Simulation summary

gaseous La(OAc)3, name: tris(acetato)lanthanum / binary-encounter-Bethe (BEB) theory on Hartree-Fock orbitals with an ωB97M-V threshold (remark: not checked against measurements) / total electron impact ionisation cross-section at 12 eV 0.578 Å² / total electron impact ionisation cross-section at 15 eV 2.19 Å² / total electron impact ionisation cross-section at 20 eV 6.54 Å² / total electron impact ionisation cross-section at 30 eV 14.4 Å² / total electron impact ionisation cross-section at 50 eV 22.2 Å² / total electron impact ionisation cross-section at 70 eV 24.8 Å²
gaseous AlMe2(OMe), name: methoxodimethylaluminium / binary-encounter-Bethe (BEB) theory on G0W0 levels//ωB97X-D3(BJ) (remark: not checked against measurements) / total electron impact ionisation cross-section at 12 eV 0.424 Å² / total electron impact ionisation cross-section at 15 eV 1.82 Å² / total electron impact ionisation cross-section at 20 eV 5.19 Å² / total electron impact ionisation cross-section at 30 eV 9.91 Å² / total electron impact ionisation cross-section at 50 eV 13.6 Å² / total electron impact ionisation cross-section at 70 eV 14.4 Å²
gaseous Si(OMe)3(OtBu), name: (tert-butoxy)trimethoxysilane / binary-encounter-Bethe (BEB) theory on G0W0 levels//ωB97X-D3(BJ) (remark: not checked against measurements) / total electron impact ionisation cross-section at 12 eV 0.446 Å² / total electron impact ionisation cross-section at 15 eV 2.83 Å² / total electron impact ionisation cross-section at 20 eV 9.17 Å² / total electron impact ionisation cross-section at 30 eV 19.0 Å² / total electron impact ionisation cross-section at 50 eV 27.7 Å² / total electron impact ionisation cross-section at 70 eV 30.0 Å²
gaseous YCl2(OSiMe3), name: dichloro(trimethylsiloxo)yttrium / binary-encounter-Bethe (BEB) theory on G0W0 levels//ωB97X-D3(BJ) (remark: not checked against measurements) / total electron impact ionisation cross-section at 12 eV 0.524 Å² / total electron impact ionisation cross-section at 15 eV 3.74 Å² / total electron impact ionisation cross-section at 20 eV 9.99 Å² / total electron impact ionisation cross-section at 30 eV 18.1 Å² / total electron impact ionisation cross-section at 50 eV 24.5 Å² / total electron impact ionisation cross-section at 70 eV 25.7 Å²
gaseous ZnBr2, name: zinc dibromide / binary-encounter-Bethe (BEB) theory on G0W0 levels//ωB97X-D3(BJ) (remark: not checked against measurements) / total electron impact ionisation cross-section at 12 eV 0.414 Å² / total electron impact ionisation cross-section at 15 eV 2.31 Å² / total electron impact ionisation cross-section at 20 eV 5.01 Å² / total electron impact ionisation cross-section at 30 eV 8.38 Å² / total electron impact ionisation cross-section at 50 eV 10.8 Å² / total electron impact ionisation cross-section at 70 eV 11.1 Å²
gaseous SiMe3(iBu), name: isobutyltrimethylsilane / binary-encounter-Bethe (BEB) theory on G0W0 levels//ωB97X-D3(BJ) (remark: not checked against measurements) / total electron impact ionisation cross-section at 12 eV 0.587 Å² / total electron impact ionisation cross-section at 15 eV 3.09 Å² / total electron impact ionisation cross-section at 20 eV 9.16 Å² / total electron impact ionisation cross-section at 30 eV 17.7 Å² / total electron impact ionisation cross-section at 50 eV 24.1 Å² / total electron impact ionisation cross-section at 70 eV 25.2 Å²
gaseous CFCl3, name: trichlorofluoromethane / binary-encounter-Bethe (BEB) theory on G0W0 levels//ωB97X-D3(BJ) (remark: not checked against measurements) / total electron impact ionisation cross-section at 12 eV 0.0109 Å² / total electron impact ionisation cross-section at 15 eV 1.15 Å² / total electron impact ionisation cross-section at 20 eV 3.76 Å² / total electron impact ionisation cross-section at 30 eV 7.74 Å² / total electron impact ionisation cross-section at 50 eV 11.3 Å² / total electron impact ionisation cross-section at 70 eV 12.2 Å²